Compound	Case	Theory	Remark	Quadrupole coupling C_Q of ¹⁷O [MHz]
low-density a-InGaZnO$_4$ (ρ = 4.75 g/cm³)	O atom (bonded to 3 In; 3.72 Å from the defect) at interstitial H (charge -1; as a hydroxyl; nearest metals Ga at 2.4 Å, Zn at 2.5 Å, In at 2.5 Å, Zn at 3.0 Å and In at 3.0 Å)	LAK on r2SCAN geometries	such values missed their lab check; a learned potential made the glass; it may ionize in a larger cell; metals trap two of the electrons, and in HSE06 such forms are almost never as stable as charge +1	4.04